PBEsol on rescaled r²SCAN geometries gives Iᵢ in TiSi₂ (titanium disilicide) (#70) (most stable site, I takes a site of Si and pushes that atom out, I next to 5 Ti and 10 Si, host Si displaced off the lattice sites, I taken from HI with release of H2) (remark: not checked against measurements; the small cell strains the interstitial, raising its energy) a heat of solution without zero-point correction of 4.55 eV and a dissolution energy with r2SCAN zero-point correction of 4.57 eV.

PBEsol on r²SCAN geometries predicts that vanadium in an interstitial position in Mo₂N (dimolybdenum nitride) (#141) (remark: not checked against measurements; the host's order may not be its lowest; the perfect host can distort, which makes this less sure) has a heat of solution of V from bulk vanadium of 4.86 eV.

r²SCAN predicts that an extra Li atom in amorphous TeO2 (charge +1, Fermi level at mid-gap, mean over cells' lowest sites) (remark: not checked against measurements; a learned potential made the glass) has an insertion energy relative to bulk Li of -2.86 eV and a dissolution energy with respect to a free Li atom of -4.43 eV.

r²SCAN+rVV10 on rescaled r²SCAN geometries predicts that the F–vacancy complex in Pd (palladium) (#225) (F next to 12 Pd, including the vacancy's formation, F taken from HF with release of H2) (remark: not checked against measurements; run without spin, though r2SCAN would give the crystal moments) has a heat of solution without zero-point correction of 2.68 eV and a dissolution energy with r2SCAN zero-point correction of 2.58 eV.